Calculated properties

compound & case & functional & remark & relative energy with respect to the ferroelectric Pca2_1 phase [meV per formula unit] \\
\hline
Hf0.5Zr0.5O2:Sm (6.25 cat%) in the monoclinic P21/c phase with compensating V_O on 1.56% of sites & cell and ions relaxed to zero stress, single Hf15Zr15Sm2O63 SQS cell & LDA & not checked against measurements & -26.2 \\
La-doped, O-deficient tetragonal Hf0.5Zr0.5O2 (P42/nmc) with La on 18.8% of cation sites and compensating vacancies on 4.69% of O sites & cell and ions relaxed to zero stress, single Hf13Zr13La6O61 SQS cell & HSE06 on r2SCAN+rVV10 geometries & the same calculation in r2SCAN+rVV10 missed its lab check; the polar phase is strongly distorted; the tetragonal cell is distorted, and is tetragonal only on average; nearer to cubic than to tetragonal & -70.3 \\
oxygen-deficient antipolar Pbca HfO2 with cation fractions of 6.25% Gd and 3.12% Ce compensated by vacancies at 1.56% of the oxygen positions & cell and ions relaxed to zero stress, single Hf29Gd2CeO63 SQS cell & r2SCAN+rVV10 & not checked against measurements & -10.5 \\
layer-ordered Ce-doped m-ZrO2 (P21/c, 12.5% of cations, consecutive cation planes filled in turn normal to the polar phase's a direction) & no applied stress or strain, modeled with a Zr28Ce4O64 cell & LDA & not checked against measurements & -21.3 \\
orthorhombic antipolar HfO2 (space group No. 61, Pbca) containing tellurium on 12.5% of its cation sites & cell and ions relaxed to zero stress, single Hf28Te4O64 SQS cell & r2SCAN+rVV10 & not checked against measurements & 8.6 \\
antipolar o-ZrO2 (Pbca) with 3.12% of cation sites occupied by Gd and 3.12% by Nb & cell and ions relaxed to zero stress, single Zr30GdNbO64 SQS cell & PBEsol & not checked against measurements & -11.5 \\
Pb-doped, O-deficient tetragonal Hf0.5Zr0.5O2 (P42/nmc) with Pb on 6.25% of cation sites and compensating vacancies on 3.12% of O sites & cell and ions relaxed to zero stress, single Hf15Zr15Pb2O62 SQS cell & r2SCAN+rVV10 & this method missed its lab check; the tetragonal cell is distorted, and is tetragonal only on average & 11.7 \\
monoclinic ZrO2 (P21/c) alloyed with Ce at 12.5% of the metal sites & cell and ions relaxed to zero stress, single Zr28Ce4O64 SQS cell & LDA & not checked against measurements & -11.8 \\